Calculations on Ba3SiSe5 (space group Pnma) with r2SCAN+rVV10 yield a conduction-band effective mass of 0.89 mₑ.